Task: estimate the r2SCAN result for a free-standing [110] nanowire (d = 1.15 nm) of copper (space group Fm-3m) (23 atoms per unit cell).
Answer: density of states at the Fermi level 0.274 states/(eV atom)

Q: What does vdW-DF2 give for 1,2,4-triazole adsorbed on bare W(110) (intact molecule, surface coverage 0.88 nm^-2)?
A: The shortest bond length between an N atom of the adsorbate and an W atom of the surface is 2.22 Å.

Q: What does HSE06 give for interstitial Na in HfZrO4 (space group P21) (an ordered alloy) (remark: this charge state isn't settled)?
A: The nearest-neighbour distance d_NN of Na (neighbour: O), charge -1 is 2.03 Å.

Task: estimate the optB88-vdW//rev-vdW-DF2 result for Al(CH3)2Cl* → Al(CH3)2* + Cl* on Al/Rh-terminated RhAl(110) (remark: this method puts whole depositions too far uphill).
Answer: reaction energy with each species adsorbed separately 0.14 eV

Q: What does DD-r2SCAN give for a Pt dopant on a Si site in β-silicon nitride (net magnetization 1 μB (q = -1), 0 μB (q = -2)) (remark: the spin is unsure)?
A: The trap level E_t − E_v (-/2-) is 3.79 eV and the trap depth E_c − E_t (-/2-) is 3.16 eV.

Q: What does r2SCAN give for the O–vacancy complex in ruthenium (space group P63/mmc) (O in 3-fold Ru coordination)?
A: The QTAIM atomic charge q(O) is -0.87 e and the Bader atomic volume of oxygen is 9.0 Å3.

Task: estimate the PBEsol result for rutile TiO2 with 1 Sn for Ti in 8 formula units ((101) film clamped to the lattice of SnO2, space group P1, the ideal rutile cell's axes) (remark: the same calculation in PBEsol on the r2SCAN+rVV10 structure missed its lab check; for one orientation of the dopants).
Answer: ion-clamped dielectric constant in the a direction 5.97, optical dielectric constant along the b axis 5.93 and optical dielectric constant along the c axis 7.64

Q: What does r2SCAN+rVV10//rev-vdW-DF2 give for the reaction SiI* + H* → HI* + Si* on Si-terminated ZrSi2(021) (axes c < a < b) (remark: the same calculation in rev-vdW-DF2 missed its lab check; a lower path, on which other bonds change too, may exist; only an estimate, as no saddle converged)?
A: The activation barrier from reactants adsorbed at infinite separation is 1.79 eV.

Task: estimate the r2SCAN+rVV10//PBE0-D3(BJ) result for the gas-phase reaction Al(acac)(CH3)2 → Al(CH3C(O)CHC(CH2)O)(CH3) + CH4 (acac: acetylacetonate) (remark: the same calculation in ωB97M-V missed its lab check on main-group barriers).
Answer: one-step enthalpy of activation, 298 K 204.3 kJ/mol

Task: estimate the ωB97M-V//ωB97X-D3(BJ) result for gaseous MgCl(OEt) (name: chloro(ethoxo)magnesium).
Answer: cation relaxation energy (E_relaxed − E_neutral geometry) -0.42 eV and anion relaxation energy (E_relaxed − E_neutral geometry) -0.45 eV

Task: estimate the ωB97X-D3(BJ) result for the gas-phase ligand exchange Ru(C2H5)Cp(CO)2 + AlI3 → RuCpI(CO)2 + Al(C2H5)I2.
Answer: Δ_rS(298 K, 1 bar) 20.9 J/(mol K) and reaction zero-point energy change ΔE_ZPE -2.7 kJ/mol

Q: What does LAK on r2SCAN geometries give for a Ga atom (bonded to 5 O; 3.71 Å from the defect) at interstitial H (charge -1; as H on metal; nearest metals Ga at 1.5 Å, Ga at 2.9 Å, Ga at 2.9 Å, Ga at 3.0 Å and Ga at 3.3 Å) in amorphous Ga2O3 (remark: such values missed their lab check; a learned potential made the glass; usually not the lowest form at this charge; the sign means little, as η is near 1)?
A: The C_Q (e²qQ/h) of ⁷¹Ga is -23.5 MHz.

Task: estimate the PBEsol result for TiO2 (structure type: anatase) ((001) film strained 50% of the way to the lattice of CaRuO3, space group I41/amd, the ideal anatase cell's axes a ≤ b) (remark: not checked against measurements).
Answer: a 3.789 Å, b 3.789 Å, cell length c 9.479 Å and volume per f.u. 34.02 Å3

Q: What does ωB97M-V/SMD//B3LYP-D4 with no outer waters give for the [In(C3H3O4)(H2O)5]²⁺ complex in water (octahedral, singlet, ligand bound by 1 carboxyl O, protonated at carboxyl O; ligand, in any protonation state: malonate)?
A: The intrinsic atomic orbital (IAO) charge of the In atom is 1.70 e, the intrinsic atomic orbital charge on the malonate ligand is -0.54 e, the mean IAO partial charge on the H₂O ligands is 0.17 e and the maximum hydrogen IAO charge is 0.449 e.

Task: estimate the ωB97X-D3(BJ) result for gaseous (CH2SiH2)2⁺ (doublet, cation of: 1,3-disilacyclobutane).
Answer: C–H bond length 1.089 Å, minimum bond length d_min(C–Si) 1.856 Å, length of the longest C–Si bond 2.035 Å and Si–H bond length 1.473 Å

Q: What does r2SCAN-D4/SMD//B3LYP-D4 give for Ge–H bond oxidation in GeH2(GeH3)-H (germanium cluster model) by aqueous peracetic acid (PAA) (+3 explicit H2O, 1 M etchant, 1-step oxidation) (remark: this method missed its lab check)?
A: The relative Gibbs energy of the pre-reactive complex (25 °C, separated reactants as zero) is 23.9 kJ/mol, the Gibbs free energy of activation relative to the separated reactants at 25 °C (Ge–O and H–O forming, Ge–H and O–O breaking, 2 H transferred) is 68.3 kJ/mol and the G(product complex) − G(separated reactants) at 25 °C is -333.4 kJ/mol.

Task: estimate the r2SCAN-D4//ωB97X-D3(BJ) result for the gas-phase dissociative ionization e⁻ + InMePh → InMe⁺ + Ph + 2 e⁻ (remark: not checked against measurements).
Answer: minimum energy thermochemically required for the reaction at 0 K 8.74 eV

Task: estimate the HSE06 (partly with r2SCAN force constants) + T-matrix and Boltzmann transport result for a Ge dopant on a C site in 3C-silicon carbide (space group F-43m) (charge state +2, 2 unpaired electrons, free-carrier scattering neglected, defect concentration 1 × 10²⁰ cm⁻³) (remark: the same calculation in r2SCAN missed its lab check on dopants that give free carriers; the defect's scattering is probably a little low; leaves out scattering by the defect's spin or reorientation; may not be converged in the phonon mesh; rough, as its electronic state depends on the k-points).
Answer: κ_lat at 300 K with boundary scattering (L = 20 nm) 27.6 W m⁻¹ K⁻¹, κ_lat at 300 K with boundary scattering (L = 100 nm) 54.9 W m⁻¹ K⁻¹ and κ_lat at 300 K with boundary scattering (L = 1000 nm) 85.8 W m⁻¹ K⁻¹

Q: What does r2SCAN give for an O atom (bonded to 3 In and 1 Zn at 1.99 to 2.41 Å) in amorphous In-Ga-Zn oxide (In:Ga:Zn = 1:1:4) (defect-free, quenched sample 1) (remark: such values missed their lab check; a learned potential made the glass)?
A: The ¹⁷O quadrupole coupling constant (C_Q) is -2.28 MHz and the asymmetry η_Q of the quadrupole coupling tensor is 0.87.

Task: estimate the HSE06 ΔSCF on r2SCAN+rVV10 geometries result for a surface O atom (bonded to Al, and to Mo of the adsorbate; 0.6 Å above the adsorbate-free surface's top heavy atom) beside the adsorbed product of the step O-H* + MoF6 → O-MoF5* + HF on hydroxylated α-Al2O3(0001), with 15.3 bridging OH per nm² (coverage 0.73 per nm²) (remark: its lab check passed, but had no case like this; the product may have lower forms; less sure, as electrons probably drifted into a level that the hole pulls down).
Answer: O 1s binding energy (referenced to the vacuum level of the adsorbate-free surface, calibrated to one measured line) 536.15 eV and O 1s chemical shift referenced to the substrate's own O 1s line 1.99 eV

Q: What does r2SCAN+rVV10 give for a Si dangling bond (backed by two Si and one O) near the interface of HfO2/SiO2 on Si(001) (0.6 Å into the Si from interface 1, the upper (001) face of Si against SiO2, total charge 0, reaction: Si• + H2O → Si-OH + H) (remark: one path at one site in one model; the released atom ends up bonded, not free; an end point may not be fully relaxed; not checked against measurements)?
A: The activation energy of the forward reaction is 1.99 eV, the back-reaction barrier, E_b,rev is 0.65 eV and the reaction energy (negative = exothermic) is 1.33 eV.

Q: What does scalar-relativistic Hartree-Fock give for an isolated pair of neutral Kr and Hf atoms (lowest electronic state found, head-on collision, by centre-of-mass energy) (remark: not checked against measurements)?
A: The minimum internuclear distance at a collision energy of 300 eV is 0.929 Å, the minimum internuclear distance at a collision energy of 1000 eV is 0.681 Å and the minimum internuclear distance at a collision energy of 3000 eV is 0.503 Å.

Task: estimate the B2GP-PLYP-D3(BJ)//ωB97X-D3(BJ) result for the electron-induced loss of a singly charged iodine cation from gas-phase SiOI leaving neutral SiO and 2 free electrons (remark: not checked against measurements).
Answer: minimum energy thermochemically required for the reaction at 0 K 10.83 eV

Q: What does PBE0-D3(BJ) give for gaseous SiH3Cl?
A: The Si-H bond length (central atom to ligand) is 1.480 Å, the Si-Cl bond length (central atom to ligand) is 2.055 Å, the intrinsic atomic orbital partial charge on the central silicon is 0.70 e and the q(Si) of the central atom from Bader analysis is 2.76 e.